Calculated properties

When TiNbVW (F-43m) is calculated with vdW-DF3-opt2, the atomic volume is 15.7 Å^3/atom.

When WTa5 (P-1, no. 2) is calculated with EAM (force field), the atomic volume is 17.6 Å^3/atom.